Calculations on the W_Hf–Mg_Hf center in ordered Hf0.5Zr0.5O2 (Pc) (polar orthorhombic phase, Hf and Zr in alternate (001) planes, charge -2, spin 1, about C1 symmetry, nucleus: Mg with 6 O at 2.07 to 2.30 Å, part of the defect, 3.57 Å from the atom with the most spin) with DFT-HSE06 yield a net spin on the atom (in its Voronoi cell) of 0.003 electrons and a net s spin on the atom (in its PAW sphere) of 0.001 electrons.